First-principles data

orthorhombic CsHO (space group Cmc21), (001) biaxial strain, ε = -3% by LDA => volume per atom 16 Å^3/atom
tetragonal calcium iridium manganese silicide (CaIrMnSi2) (space group I-4m2) by PBEsol => formation energy -0.7 eV atom⁻¹
orthorhombic LaLu3Se4F4 (space group Imm2) by r2SCAN => lowest optical phonon frequency at Γ (imaginary shown as negative) 59.25 cm-1, average high-frequency dielectric constant 6.021, static refractive index n(0) averaged over directions 2.454
trigonal Sc3HfSb2C2 (space group P3m1) by LDA => electronic DOS in a window of about ±0.2 eV centered on the Fermi energy 0.450 states/eV per atom
orthorhombic Cd2InPN4 (space group Pmn21) by r2SCAN => formation energy -0.2 eV atom⁻¹
Sr2CaZr3N6 (space group C2/m) by PBEsol => calculated bandgap energy 0.3 eV
rhombohedral CoAl intermetallic (space group R-3m) by HSE06 => electronic DOS in a window of about ±0.4 eV centered on the Fermi energy 0.255 states/eV per atom
tetragonal WNi3Mg2 intermetallic (space group P4/mmm) by HSE06 (remark: without LO-TO splitting) => highest Γ-point phonon frequency 285 cm-1
rhombohedral yttrium titanium nitride (YTiN2) (space group R-3m) by PET-MAD-S 1.6 (machine-learned potential) => bulk elastic modulus 197 GPa
GaBP2 (space group P3m1), -3% biaxial strain in the (0001) plane by PET-OMAD-S+D3(BJ) (machine-learned potential) => strain-induced change in total energy 21.32 meV/atom, direction-averaged in-plane stress σip (positive for tension) -7.767 GPa
tetragonal Mg5PdSn intermetallic (space group P4/mmm) by PBEsol => bulk elastic modulus 54 GPa
trigonal magnesium beryllium zinc selenide (MgBeZnSe3) (space group P3m1), shear strain of +3.6% between the [1-100] and [0001] directions by PBEsol => strain-induced change in total energy 1.440 meV/atom, shear stress component 0.580 GPa